DFT results

Ge(111), with one H on each top Ge atom, etch step (*Ge)GeCl3 + Cl(g) → *Ge• + GeCl4(g) (Cl• breaking the last Ge-Ge back bond; once the site has reacted with 2 HCl), 1.25 nm² cell
functional: rev-vdW-DF2//r2SCAN+rVV10
remark: r2SCAN+rVV10 missed its lab check on barriers; a barrierless path may exist; its electronic state is in doubt; semilocal DFT tends to lower or remove radicals' barriers
reverse barrier (from the adsorbed products): 2.13 eV
overall barrier (largest rise from any state to a later one, desorption included): 0.35 eV

(101) surface of α-cristobalite SiO2 with 4.9 Q³ silanols per nm², reaction B-O-H* + AlMe3 → B-O-AlMe2* + CH4 (next cycle's ligand exchange; following O-H* + BCl3 → O-BCl2* + HCl and then O-BCl2* + H2O → O-BCl(OH)* + HCl and then O-BCl(OH)* + H2O → O-B(OH)2* + HCl; the grafted B is bonded to one O of the surface), in-plane supercell area of 1.63 nm²
functional: r2SCAN+rVV10
remark: this method missed its lab check on barriers; other bonds change too
reverse barrier (from the adsorbed products): 2.38 eV

three-coordinated Si defect (2 × Si, 1 × O neighbors) near the interface of Si(001) with SiO2, 1.2 Å into the Si from interface 1, total charge 0, reaction: Si• + NH3 → Si-NH2 + H
functional: RPBE
remark: one path at one site in one model; the bonds that change differ from those named; the released atom ends up bonded, not free; only one step of a longer route, starting from an intermediate; the products have a lower arrangement; not checked against measurements
reverse barrier: 0.23 eV

carbon dangling bond back-bonded to three silicon atoms near the interface of SiO2 on the polar basal faces of 4H-SiC (model #3), 0.8 Å into the 4H-SiC from interface 2, the C face, (000-1), of 4H-SiC against SiO2, total charge +1, reaction: C-H + H in a bond of the channel → bare C + H2
functional: DFT (r2SCAN)
remark: one path at one site in one model; the bonds that change differ from those named; the climb out of an intermediate well exceeds this barrier; more than one step, with one saddle converged; a lower spin state wasn't relaxed; the same calculation in HSE06 missed its lab check
reverse barrier: 0.47 eV

β-Si3N4(0001) terminated with 6.0 NH2/nm² and 6.0 NH/nm², etch step (*N)2(*NH)Si(NH2) + HF(g) + NH3(g) → (*N)(*NH)SiF(NH2) + *NH + NH3(g) (HF breaking the Si-N back bond (to *N), with NH3 as the proton's relay), surface area of 1.50 nm² per cell
functional: ωB97M-V//r2SCAN+rVV10
remark: r2SCAN+rVV10 missed its lab check on barriers
reverse barrier (from an intermediate): 0.34 eV

V_O defect in the interface region of a-HfO2 on a-SiO2, 1.4 Å into the amorphous SiO2 from interface 2, total charge +1, reaction: H in the O vacancy → the vacancy + H on a nearby anion
functional: HISS
remark: one path at one site in one model; an end point may not be fully relaxed; may include a change elsewhere in the stack; more than one step, with one saddle converged; not checked against measurements
reverse barrier: 2.39 eV

SiO2 on strained Si0.75Ge0.25(110), lattice-matched in-plane to Si, Si dangling bond (backed by three Si, a centre of the Pb family) near the interface, 0.9 Å into the Si0.75Ge0.25 from interface 1, total charge 0, reaction: Si• + H2S → Si-SH + H
functional: RPBE
remark: one path at one site in one model; the bonds that change differ from those named; the released atom ends up bonded, not free; the products have a lower arrangement; not checked against measurements
reverse barrier: 0.33 eV

(101)-oriented anatase TiO2 with a clean surface, reaction Ti(OiPr)4 → Ti(OiPr)3* + OiPr* (dissociative adsorption), A = 1.16 nm² per surface cell
functional: rev-vdW-DF2//r2SCAN+rVV10
remark: r2SCAN+rVV10 missed its lab check on barriers; a higher saddle may lie on the way; crowded by its periodic images; the saddle covers only a later part of the step; the saddle covers only part of the step
reverse barrier: 0.22 eV